DFT results

| Crystal | Space group | Case | Functional | Remark | Result |
|---|---|---|---|---|---|
| hydrogenated amorphous silicon carbonitride (SiCN:H) with 21% H (modelled as Si46N32C26H28) | - | one CH4 molecule, at one cell's bottleneck, in a ring of 10 Si, 6 C and 4 N atoms, centred 1.82 Å from the nearest atom of the undisturbed glass, closest contact H to H 1.73 Å, at the transition state | r2SCAN+rVV10 | the glass is a bond-switching model; for the intact gas, which may also react with the glass | 13th highest harmonic frequency of the guest (host atoms fixed) 240 cm^-1; 14th highest harmonic frequency of the guest (host atoms fixed) 210 cm^-1 |
| otherwise hydrogen-covered germanium (001)-(2×1) surface | - | reaction AsH2* + H* → AsH* + H2(g) (elimination from an adsorbed fragment; the group's H leaves with the other site's H) at the two atoms of one dimer (Ge-AsH2 and Ge-H), 2.56 nm² cell | rev-vdW-DF2//r2SCAN+rVV10 | not checked against measurements; its electronic state is in doubt | activation energy 1.46 eV; overall reaction barrier, maximum energy rise from any state to a subsequent state, including product desorption 1.56 eV |
| fluorite CaF2 | - | rhodium-for-calcium substitution, in the growth that favours it most, with chemical potentials relative to the elements of 0 eV for Rh and -7.88 eV for Ca | r2SCAN with HSE06 band edges | an unsure finite-size correction; not checked against measurements | formation energy E_f of the defect with charge +3 for a Fermi level at the top of the valence band -5.46 eV; formation energy E_f of the defect with charge -3 for a Fermi level at the top of the valence band 23.64 eV; formation energy E_f of the defect with charge -4 for a Fermi level at the top of the valence band 33.14 eV; formation energy E_f of the defect with charge -5 for a Fermi level at the top of the valence band 42.42 eV |
| amorphous In-Ga-Zn oxide (In:Ga:Zn = 4:1:1) | - | O atom (bonded to 3 In at 2.08 Å), defect-free, quenched sample 7 | r2SCAN with semicore states | such values missed their lab check; a learned potential made the glass | C_Q(¹⁷O) 5.63 MHz |
| Ru | P6_3/mmc, no. 194 | cleavage along a (0001) plane decorated with H interstitials, 5.26 H per nm² or 1 per 3 primitive cells of the plane, neutral cell, cut between atomic planes 2.13 Å apart | RPBE on rescaled r2SCAN geometries | not checked against measurements | energy per unit cross-sectional area to cleave into two relaxed surfaces 4.07 J m⁻² |
| α-cristobalite SiO2 (101) with 4.9 Q3 silanols/nm², after 4.9 HCl/nm² was added | - | one impact of a neutral 25 eV Ar atom, incident along the normal, on a line that passes 1.69 Å from H 0.7 Å above the top and 1.79 Å from O at the top, slab at 0 K, depths below the host's highest atom, negative above it | r2SCAN molecular dynamics | one trajectory, not a mean | increase in potential energy at t = 1.2 fs -0.01 eV; increase in potential energy at t = 7.1 fs 0.03 eV; increase in potential energy at t = 13 fs 0.15 eV; increase in potential energy at t = 18.9 fs 0.35 eV; increase in potential energy at t = 24.9 fs 0.52 eV; increase in potential energy at t = 30.9 fs 0.97 eV |
| IrSi | Pnma | Pt migration by the interstitial mechanism, axes b < a < c | RPBE on r2SCAN geometries | not checked against measurements | energy barrier for migration parallel to [010] 1.64 eV; migration barrier in all three dimensions 2.33 eV; solution energy at the highest saddle point, relative to bulk Pt 3.21 eV; true interstitial energy above the ground-state configuration on a host lattice site 0.55 eV; direct interstitial hopping barrier (no intermediate substitutional configuration) 1.39 eV |
| rutile TiO2 | P42/mnm | Tc on Ti's site, charge 0, spin 3/2, about D2h symmetry, nucleus: Ti with 6 O at 1.93 to 2.00 Å, 2.98 Å from the atom with the most spin, mean of 2 alike | HSE06 | hardly checked against measurements for such a metal | smallest-magnitude principal value of the ⁴⁷Ti hyperfine tensor -2.11 MHz; intermediate-magnitude principal value of the ⁴⁷Ti hyperfine tensor -2.40 MHz; largest-magnitude principal value of the ⁴⁷Ti hyperfine tensor -2.79 MHz; core contribution to A_iso(⁴⁷Ti) 0.15 MHz |
| LaCl3(10-10) slab | - | top La atom (originally bonded to 8 Cl) carrying 1 C2H5 (the surface has 1 Cl fewer), 1.96 nm² cell | r2SCAN+rVV10 | - | atomic charge of La from Bader analysis 2.10 e; overall QTAIM (Bader) charge of the ligands -0.54 e; displacement of the La atom toward the vacuum -0.05 angstrom; d_min(La–surface) 2.90 angstrom; remaining surface coordination of the La atom, ligands excluded 7 |
| amorphous 1:2:1 indium-gallium-zinc oxide | - | O atom (bonded to 2 In, 1 Ga and 1 Zn; 3.97 Å from the defect) at an O vacancy with one H 3.9 Å away (charge -1; as H on metal; the missing O was bonded to 1 In and 2 Ga; the metals nearest to the vacant site are In at 1.4 Å, Ga at 1.7 Å, Zn at 2.2 Å, Ga at 2.8 Å and Zn at 3.6 Å) | r2SCAN | such values missed their lab check; a learned potential made the glass; metals trap two of the electrons, and in HSE06 such forms are almost never as stable as charge +1 | C_Q(¹⁷O) -2.63 MHz; EFG asymmetry parameter η 0.73 |
| amorphous 1:4:1 indium-gallium-zinc oxide | - | O atom (neighbours Ga at 1.81 Å (which has 4 O), Zn at 1.98 Å (4 O), In at 2.08 Å (5 O)), defect-free, quenched sample 4, 1 eV broadening, energy scale calibrated to ZnO's measured peak | r2SCAN with half a core hole | not checked against measurements; a learned potential made the glass | O K-edge absorption cross section at the 1st of 4 peaks 0.80 Mb; X-ray absorption cross-section σ at the 2nd of 4 O K-edge peaks 0.85 Mb; oxygen K-edge X-ray absorption cross section at peak 3 of 4 0.97 Mb; O K-edge XAS intensity at the top of peak 4 of 4 (as a cross section) 0.54 Mb |
| surface reaction CHCHCHCHCHCCHCH* → CHCHCCHCH* + CHCHCH* on η2 CuAl(001) (Al/Cu termination, b < c < a setting) | - | - | RPBE//rev-vdW-DF2 | the surface itself rearranges | forward activation barrier from the adsorbed reactant 1.09 eV |